r2SCAN+U predicts that Mo2ScBa3O9 (space group Cm) has an average volume of barium atoms by Bader partitioning of 21.4 Å^3, an average volume of scandium atoms by Bader partitioning of 8.3 Å^3, an average volume of molybdenum atoms by Bader partitioning of 9.8 Å^3 and an average volume of oxygen atoms by Bader partitioning of 12.7 Å^3. HSE06 predicts that Ac3CeO6 (space group R-3) has a calculated electronic band gap of 1.86 eV.